Computed values

ordered PdSe1.25S0.75 (space group No. 146); r2SCAN meta-GGA (remark: doubtful: the cell and its end members may not have kept one structure); PdSe2–PdS2 mixing energy (Pa-3 endmembers as reference) 19.08 meV atom⁻¹